Computed values

1. BaMnP<sub>2</sub>O<sub>7</sub> (P2<sub>1</sub>/c, monoclinic): HSE06 maximum absolute site-projected moment within Mn spheres 4.19 Bohr magnetons